Calculated properties

[HSE06] monoclinic HfO2 [P21/c], Lu on Hf's site next to Ti on Hf's site, charge +1, spin 1, about C1 symmetry, nucleus: Hf with 7 O at 2.03 to 2.21 Å, 4.46 Å from the atom with the most spin (remark: hardly checked against measurements for such a metal; the isotropic part lacks core polarization): ¹⁷⁷Hf Fermi contact hyperfine interaction = -9.57 MHz, ¹⁷⁷Hf anisotropic hyperfine parameter b (A∥ = a + 2b) = 0.57 MHz